DFT results

Ba3Sr3Pb2SO [I-42m] was studied in revTPSS (remark: doubtful: it includes the strain energy of another functional's geometry), where its enthalpy of formation equals -1.23 eV per atom.